hybrid DFT (HSE06) predicts that a complex of a Ca-on-Hf substitution and a Cu interstitial in baddeleyite-type hafnium oxide (in its lowest form at each charge) (remark: not checked against measurements) has a defect relaxation volume in charge state +1 at EF = E_VBM of 12.0 Å³, a relaxation volume for q = +1, EF at the CBM of 12.1 Å³, a dΔE_f/dε for (001) in-plane biaxial strain (positive in tension), q = +1, εF = 0 at the VBM of -224 meV/% and a rate of change of formation energy with axial tensile strain, stress applied along [100] only, charge +1, electron chemical potential at the valence band maximum of -121 meV/%.

DFT (PBEsol) predicts that polar orthorhombic (Pca21) HfO2 with Lu on 6.25% of the cation sites and compensating vacancies on 1.56% of the O sites ((001) film at -2% biaxial strain, one quasi-random Hf30Lu2O63 cell, lowest unconstrained path found for polarization reversal in 32 formula units) (remark: not checked against measurements; the path passes a structure below both polar states) has a polarization switching barrier of 27.6 meV per formula unit.

DFT (r2SCAN) predicts that a Ga atom (neighbours O at 1.86, 1.88, 1.88 and 1.92 Å; nearest metal Zn at 2.80 Å; 4.9 Å from the defect) at an O vacancy holding one H (charge 0; as H on metal; the missing O was bonded to 3 Ga; nearest metals Ga at 1.7 Å, Ga at 1.9 Å, Ga at 2.3 Å, Zn at 3.4 Å and Zn at 3.7 Å) in amorphous gallium-zinc oxide (1:2 Ga:Zn) (remark: a learned potential made the glass; it may ionize in a larger cell; this form is never the stable one in HSE06) has a spin-up minus spin-down s-electron count in the atomic PAW sphere of 0.010 electrons, a p contribution to the atom's net spin in its projector augmented-wave (PAW) sphere of 0.005 electrons and a nd↑ − nd↓ in the atom's PAW sphere of 0.001 electrons.

HSE06 ΔSCF gives an added F atom (bonded to 1 Si at 1.67 Å; 0.6 Å into the amorphous SiO2 from the interface) at a regular Si-Si bond with added F (charge -1; 0.3 Å into the amorphous SiO2 from the interface) in a stack of SiO2-covered Si(001) (remark: atoms' shifts narrowly missed their lab check; one small model of the interface; the passivant doesn't stay bonded at the defect) a F 1s BE (vs. Si VBM, calibrated to one measured peak) of 683.35 eV.

ωB97M-V/SMD//B3LYP-D4 predicts that the second transition state in the aqueous cleavage of the Si-H bond of Si(SiH3)3-H (a cluster model of silicon) by OH⁻ (6 further explicit waters, etchant at 1 mol/L, associative path; at this point: Si-H breaks and H transfer) has a Wiberg bond index of the Si–H bond to the leaving group of 0.09, an IAO partial charge of the central Si of 0.52 e and an IAO atomic charge on the departing H atom of -0.41 e.

hybrid DFT (HSE06) predicts that Mg on Ga's site next to O on As's site in zinc-blende GaAs in F-43m (in its lowest form at each charge) has a defect relaxation volume in charge state -2 at EF = E_VBM of -14.2 Å³, a relaxation volume for q = -2, EF at the CBM of -52.0 Å³, a (dE_f/dε_∥)_min over orientations, (001) biaxial strain, tension positive, q = -2, EF = E_VBM of 31 meV/%, a max. slope of formation energy vs. (001) biaxial tensile strain across orientational variants of the defect, q = -2, EF = VBM of 159 meV/%, a strain derivative of the defect formation energy for uniaxial stress along [110] (tensile strain positive), charge state -2, EF at the VBM, minimum over defect orientations of -32 meV/% and a maximum strain derivative of the defect formation energy over orientations, uniaxial tension along [110], charge state -2, Fermi level at the VBM of 96 meV/%.

hybrid DFT (HSE06) predicts that Cl on O's site in amorphous In-Ga oxide (In:Ga = 1:2) (remark: a learned potential made the glass; not checked against measurements; a lower hop is often missed; one hop doesn't show how mobile it is) has a standard deviation across sites of the lowest single-hop activation energy of Cl, charge +1 of 0.81 eV.

r2SCAN+rVV10 gives one H2 molecule in non-crystalline La2Si2O7 (at one cell's bottleneck, in a ring of 2 La, 4 Si and 6 O atoms, centred 1.79 Å from the nearest atom of the undisturbed glass, closest contact H to O 2.05 Å) (remark: not checked against measurements; a learned potential made the glass; bonds of the glass change) a gas permeation barrier, taken as the maximum insertion energy along the easiest path through the glass with respect to the free gas of 0.72 eV, a diffusion barrier (highest point on the lowest-barrier path through the glass, relative to the lowest-energy site) of 0.82 eV and a ZPE correction to the activation energy of permeation of 0.13 eV.

r2SCAN on r2SCAN+rVV10 geometries predicts that intact adsorbed Ta(NMe2)5 on pristine C54 TiSi2(001) (coverage 0.64 per nm²) (remark: the thin slab distorts; the surface is metastable, as it has a lower form; at best metastable, as a reacted form is lower) has a work function with the adsorbate present of 2.90 eV.

G0W0@ωB97X-D3(BJ)//ωB97X-D3(BJ) predicts that gaseous Ca(O2CH)2 (name: bis(formato)calcium) (remark: not checked against measurements) has an electron binding energy of occupied level 2, numbered downward from the highest with degenerate levels taken together of 12.1 eV, an electron binding energy of occupied level 3, numbered downward from the highest with degenerate levels taken together of 15.3 eV, an electron binding energy of occupied level 4, numbered downward from the highest with degenerate levels taken together of 16.1 eV, an electron binding energy of occupied level 5, numbered downward from the highest with degenerate levels taken together of 16.9 eV, an electron binding energy of occupied level 6, numbered downward from the highest with degenerate levels taken together of 20.2 eV and an electron binding energy of occupied level 7, numbered downward from the highest with degenerate levels taken together of 30.4 eV.

rev-vdW-DF2 gives subsurface interstitial F under the Si-terminated Mo3Si(110) surface (the most weakly bound atom of an adsorbed layer of 4.4 F atoms/nm² (3 per cell), with the others left on the surface, most stable site 2.15 to 4.3 Å deep) (remark: this method missed its lab check on pure metals) an energy relative to the F adatom of 5.22 eV.

rev-vdW-DF2 predicts that a cluster of 4 magnesium atoms on an octahedrally coordinated (1T) PtSe2 monolayer (lowest form found, unreacted with the surface) (remark: the same calculation in r2SCAN+rVV10 missed its lab check; rests on an intact structure that is metastable against reacting with the surface; the flat form isn't level) has an Eb = [n E_adatom/slab − E_cluster/slab − (n − 1) E_slab]/n of 0.09 eV, a binding energy of one atom to the rest of the adsorbed cluster, relative to an isolated adatom (positive if bound) of 0.24 eV, an E_form per atom (vs. bulk metal) of 0.47 eV, an Eb/n relative to isolated gas-phase atoms (positive = bound) of 0.90 eV and a fragmentation energy into adsorbed clusters of 2 and 2 atoms of 0.46 eV.

harmonic transition-state theory on optB88-vdW//rev-vdW-DF2 gives RuF3(ads) → RuF2(ads) + F(ads) on RuAl(110) with mixed Al/Ru termination (remark: the same calculation in rev-vdW-DF2 missed its lab check on barriers; further bonds break past the saddle) a log10 of the forward rate coefficient in s⁻¹ at 200 °C of 7.9, a log10 of the forward rate coefficient in s⁻¹ at 300 °C of 9.0, a log10 of the forward rate coefficient in s⁻¹ at 400 °C of 9.7 and a log10 of the reverse reaction rate per site in s⁻¹ at unit coverages and 300 °C of 6.2.

HISS gives the H-decorated V_O near the interface between the (001) face of monoclinic HfO2 and amorphous SiO2 (2.5 Å into the monoclinic HfO2 from interface 1) (remark: one site in one model; the passivant doesn't stay bonded at the defect; its depth differs with its charge; not checked against measurements) an energy required to remove the H atom to a free neutral atom at fixed defect charge +2 of 2.22 eV, a binding energy (positive if bound) relative to a free H atom (Fermi level at the VBM of monoclinic HfO2) of 6.06 eV and a binding energy (positive if bound) relative to a free H atom (Fermi level at mid-gap of monoclinic HfO2) of 2.80 eV.

HISS predicts that Zr on Si's site next to interstitial O in α-quartz SiO2 in P3221 (net spin 1 μB at charge -1 and 0 μB at charge -2, in a metastable form at charge -1) (remark: such barriers missed their lab check, and real ones can be far lower) has a classical electron-capture energy barrier from the crossing of the configuration-coordinate curves, initial charge -1 of 0.50 eV, a Marcus activation energy for electron capture by the defect in charge state -1 of 0.53 eV and a nonradiative hole capture barrier in the Marcus approximation, charge state -2 before capture of 0.90 eV.

r2SCAN ΔSCF predicts that the O atom (of those within 4 Å) whose 1s level changes most at an O vacancy holding one H (charge +1) in amorphous Ga-Zn oxide (Ga:Zn = 5:1) (remark: not checked against measurements; a learned potential made the glass; some sites include a lasting rearrangement of the glass) has a dispersion (1 s.d.) of oxygen 1s core-level shifts among 24 sites of 0.56 eV.

DFT (r2SCAN) gives one Au interstitial in carbon-doped oxide (SiCOH) with one in four bridges being CH2 (Fermi level at mid-gap) (remark: not checked against measurements; the glass is a bond-switching model; no lower charge was tried) a ground-state charge state of -1 e.

DFT (r2SCAN) gives Y on Al's site in wurtzite AlN in P63mc (net spin 1 μB at charge +1 and 0 μB at charge 0) (remark: one charge would lose its carrier to a band; such energies were too low in their lab check) a vertical emission energy for radiative capture of an electron by the defect in charge state +1 of 4.60 eV and a vertical photoionization energy for hole emission from charge state +1 of 0.30 eV.

binary-encounter-Bethe (BEB) theory on G0W0 levels//ωB97X-D3(BJ) gives gaseous BH2(OMe) (name: methoxyborane) (remark: not checked against measurements) a position of the maximum in the electron ionisation cross-section of 80 eV.

HSE06-D3(BJ)//r2SCAN+rVV10 predicts that the reaction SnCl2(g) → SnCl2* (addition to dangling bonds; the Sn atom bridges the two sites) at the two atoms of one dimer (bare Ge and bare Ge) on otherwise Cl-covered Si(001)-2×1 (2.36 nm² cell) (remark: not checked against measurements; one of the step's bonds has already formed) has an E(pre-reaction complex) − E(surface) − E(gas-phase reactant) of -1.08 eV.

G₀W₀@r2SCAN + r2SCAN relaxation energies gives an Au-on-B substitution in c-boron arsenide (remark: spin-orbit coupling matters here, and is left out; less sure for a partly filled d or f shell; a charge may not be stable; not converged with the cell's size; not checked against measurements) a (-/2-) double acceptor level above the valence band of 1.69 eV.

LAK on r2SCAN geometries gives an In atom (bonded to 6 O at 2.09 to 2.40 Å) in a-InGaZnO (In:Ga:Zn = 4:1:1) (defect-free, quenched sample 6) (remark: such values missed their lab check, which had only other elements; a learned potential made the glass) a ¹¹⁵In quadrupolar coupling constant C_Q of 189 MHz.

hybrid DFT (HSE06) predicts that a Fe-on-Zn substitution in zincblende zinc selenide (net spin 5 μB at charge +1 and 4 μB at charge 0) (remark: such values missed their lab check) has a 0 K emission peak width (FWHM) for capture of a CBM electron by the +1 charge state of 0.19 eV.

r2SCAN ΔSCF predicts that Ge on Si's site next to Ge on Si's site in 4H-SiC in P63mc (4H polytype, charge 0, on the Si site with 4 C at 1.89 to 1.90 Å, atom: Ge with 4 C at 1.95 to 1.97 Å, part of the defect) (remark: such values missed their lab check) has a Ge 2p XPS chemical shift vs. Ge on the Si site (q = 0) of -0.03 eV, a Ge 2p initial-state CLS vs. Ge_Si (q = 0) of -0.04 eV and a final-state component of the Ge 2p CLS (vs. Ge_Si with q = 0) of 0.01 eV.